First-principles data

Calculations on Im-3m Fe(110) on P4/mmm PdHg(111) with r2SCAN+rVV10 yield an interfacial work of separation of 3.11 J/m², a smallest cross-interface atomic separation of 2.38 angstrom and a work function of Fe minus that of PdHg of 0.533 eV.

Calculations on Fm-3m NdS(100) on a P63/mmc WSe2(0001) substrate with r2SCAN+rVV10 (remark: this method failed a lab check: work of separation) yield an interfacial work of separation of 0.545 J/m².

Calculations on Fm-3m TiN(100) on P4/nmm AcOBr(001) with r2SCAN+rVV10 (remark: this method failed a lab check: work of separation) yield an interfacial work of separation of 0.433 J/m².

Calculations on Fddd TiGe2(001) on a C2/c Nb2O5(100) substrate with r2SCAN+rVV10 (remark: this method failed a lab check: work of separation) yield an interfacial work of separation of 1.32 J/m².